Simulation summary

Calculations on $\mathrm{F_{i}}$ migration in C54 Si$_2$Ti (path: the lowest for long-range travel along one line) with r2SCAN (remark: not checked against measurements) yield a migration barrier of 0.33 eV.

Calculations on CaNNi [#131] with PBEsol + Boltzmann transport (remark: the same calculation in r2SCAN missed its lab check) yield a phonon-limited resistivity at 673 K (along a) of 7.69 μΩ cm, a phonon-limited resistivity at 673 K (along c) of 269 μΩ cm and a phonon-limited resistivity at 673 K (averaged over directions) of 11.4 μΩ cm.

Calculations on Cu/Ir(111) (single adatom, 1.5% biaxial compression) with transition-state theory on r2SCAN+rVV10 (remark: not checked against measurements) yield a rate per path of hopping in the easiest direction (25 °C) of 4.6e+09 s⁻¹, a rate per path of hopping in the easiest direction (100 °C) of 1.6e+10 s⁻¹ and a rate per path of hopping in the easiest direction (250 °C) of 6.5e+10 s⁻¹.

With RPBE-D3//r2SCAN+rVV10, we obtain for CO adsorbed on a free monolayer of MoS2, with one top S in 16 missing (coverage 0.72 per nm², intact) (remark: not checked against measurements; its spin isn't that in which it was relaxed; not fully relaxed) an adsorption energy (negative if bound) of -0.84 eV.

With LAK on r2SCAN geometries, we obtain for an O atom (bonded to 2 In and 1 Zn; 3.33 Å from the defect) at an O vacancy (charge +2; the missing O was bonded to 1 In, 2 Ga and 1 Zn; nearest metals Zn at 2.0 Å, In at 2.1 Å, Ga at 2.2 Å, Ga at 2.3 Å and In at 3.7 Å) in non-crystalline In–Ga–Zn oxide with [In]:[Ga]:[Zn] = 3:1:2 (remark: such values missed their lab check; a learned potential made the glass; includes a lasting rearrangement of the glass) a quadrupole coupling C_Q of ¹⁷O of 5.23 MHz.

With HISS, we obtain for interstitial H in amorphous In-Ga oxide (In:Ga = 2:1) (mean over sites) (remark: a learned potential made the glass; not checked against measurements; leaves out levels buried in the valence band, so may be too shallow; some of its traps are shallow in r2SCAN, and may ionise in a larger cell) a filled Kohn-Sham defect level relative to the conduction band minimum (charge -1, as a hydroxyl beside two trapped electrons) of -1.29 eV.

Calculations on the reaction O-H* + Mo(cht)(CO)3 → O-Mo(CO)3(cht·H)* (Mo(cht)(CO)3 = tricarbonyl(cycloheptatriene)molybdenum) on a-Al$_2$O$_3$ with a surface OH coverage of 7.2 per nm² (1.11 nm² cell, gas at 10 Pa) with transition-state theory on rev-vdW-DF2//r2SCAN+rVV10 (remark: this method missed its lab check on sticking probabilities; a lower path may exist; one patch of a glass that a learned potential made; the slab has a lower form; with estimated vibrations) yield a log10 of the rate constant of the reaction from the adsorbed state in s⁻¹ (250 °C) of 0.3.

Calculations on Ar trapped at a vacancy in Mo [Im-3m] with r2SCAN (remark: not checked against measurements) yield a log10 of the vacancies per host atom needed to trap half of the Ar (100 °C) of -101.6, a log10 of the vacancies per host atom needed to trap half of the Ar (400 °C) of -56.5 and a log10 of the vacancies per host atom needed to trap half of the Ar (800 °C) of -35.7.